Calculated properties

At the HSE level, trigonal TiHfBS in P-3m1, No. 164 shows a computed E_gap of 0.00 eV.
At the PET-MAD-S 1.6 (machine-learned potential) level, tetragonal CuNb4Sc in P4/mmm, No. 123 shows an atomic volume of 17.7 Å3/atom.
According to GGA-PBEsol, tetragonal AlLa4Mg in P4/mmm, No. 123 has an unscreened plasma energy in the basal plane of 4.179 eV, a Drude plasma frequency for light polarized along c of 2.405 eV, a ⟨ρλ⟩ (orientational average) of 13.20 10⁻¹⁶ Ω m², a resistivity–mean free path product in the basal plane of 10.54 10⁻¹⁶ Ω m² and a ρ0λ along c of 26.64 10⁻¹⁶ Ω m².
According to HSE, trigonal VMo4TaC3 in P3m1, No. 156 (remark: doubtful: it includes the strain energy of another functional's geometry) has a formation energy per atom of -0.31 eV atom⁻¹.